DFT results

PBEsol gives ZrSrSb2O8 [Cmmm, #65] a hole effective mass m_h* harmonically averaged over directions of 2.664 m₀, a Voigt–Reuss–Hill shear modulus of 72.50 GPa, an E_Hill of 189.2 GPa, a max. Γ phonon freq. (computed cell) of 761.1 cm^-1, a Poisson's ratio (Voigt–Reuss–Hill average) of 0.305 and a speed of sound (longitudinal, polycrystalline) of 6.717 km/s.

PBEsol gives CrLaCl2F4 [I4/mmm, #139] a hole effective mass m_h* harmonically averaged over directions of 7.858 m₀, a max. Γ phonon freq. (computed cell) of 573.6 cm^-1 and a maximum local spin moment of 2.470 μB.

r2SCAN gives Fe4Sb4SeS3 [P1, #1] (remark: doubtful) a hole effective mass m_h* harmonically averaged over directions of 1.157 m₀.

LDA predicts that an atomically thin sheet of SnSSe [P6_3mc, #186] (1 layer thick) has a hole effective mass m_h* harmonically averaged over directions of 0.347 m₀.

optB88-vdW gives NaSbSeS [P2/m] (remark: doubtful) a hole effective mass m_h* harmonically averaged over directions of 0.880 m₀.

BEEF-vdW gives CrNa3SiCO7 [P2_1/m, #11] (remark: doubtful) a hole effective mass m_h* harmonically averaged over directions of 5.195 m₀.

MVS gives ScAsS4 [I-4, #82] a hole effective mass m_h* harmonically averaged over directions of 1.986 m₀.

N12 predicts that Zr2HfSiO8 [I-4] has a hole effective mass m_h* harmonically averaged over directions of 2.261 m₀, a max. Γ phonon freq. (computed cell) of 846.5 cm^-1 and a ΔH_mix relative to ZrHfO4 (I41/a) and ZrSiO4 (I41/a) of -3.880 meV per atom.

r²SCAN+D3(BJ) gives an atomically thin sheet of ZrHf2S4Se2 [C2, #5] (1 layer thick) a hole effective mass m_h* harmonically averaged over directions of 0.256 m₀.

r2SCAN gives Zr2MnIn2Se6 [C2/m, #12] (remark: doubtful: the gap is so narrow that the bands may be inverted) a hole effective mass m_h* harmonically averaged over directions of 0.286 m₀.

PBEsol gives Al4CdSbAs3Se [Pm, #6] a hole effective mass m_h* harmonically averaged over directions of 0.267 m₀.

r2SCAN predicts that an atomically thin sheet of Hf4S4TeSe3 has a hole effective mass m_h* harmonically averaged over directions of 0.213 m₀ and a mixing energy relative to isostructural HfSTe and HfSSe sheets of 1.760 meV per atom.

HSE12s gives MnCa2Br6 [C2/m, #12] (remark: doubtful) a hole effective mass m_h* harmonically averaged over directions of 1.456 m₀.

r2SCAN predicts that RbMgSb [P4/nmm] has a hole effective mass m_h* harmonically averaged over directions of 0.533 m₀.

mTASK predicts that Mg2CdZn3S6 [P31m] has a hole effective mass m_h* harmonically averaged over directions of 0.664 m₀.

MS1 gives Ba2ThAg2Se5 [C2/m] a hole effective mass m_h* harmonically averaged over directions of 0.587 m₀.

r²SCAN+rVV10 predicts that VNbO5 [P2_1/m, #11] has a hole effective mass m_h* harmonically averaged over directions of 2.028 m₀.

r2SCAN predicts that CaAl2Te4 [I422] has a hole effective mass m_h* harmonically averaged over directions of 0.511 m₀.

OFR2 predicts that LaAlGeO5 [C2/c] has a hole effective mass m_h* harmonically averaged over directions of 2.596 m₀.

r2SCAN gives SnCsSb [P6_3mc, #186] a hole effective mass m_h* harmonically averaged over directions of 0.256 m₀.

PBEsol predicts that Cs2SnZn2Te4 [C2/m] has a hole effective mass m_h* harmonically averaged over directions of 0.731 m₀, a Voigt–Reuss–Hill shear modulus of 13.63 GPa, an E_Hill of 34.15 GPa, a Poisson's ratio (Voigt–Reuss–Hill average) of 0.252 and a speed of sound (longitudinal, polycrystalline) of 2.745 km/s.

AK13 predicts that InAl4AgSe8 [P-42m, #111] has a hole effective mass m_h* harmonically averaged over directions of 1.154 m₀.

PBEsol gives Ta2Cd3ZnN6 [C2/m, #12] a hole effective mass m_h* harmonically averaged over directions of 0.537 m₀ and a max. Γ phonon freq. (computed cell) of 674.7 cm^-1.

MS-PBEl predicts that TiCdNa2O4 [I-4, #82] has a hole effective mass m_h* harmonically averaged over directions of 3.053 m₀.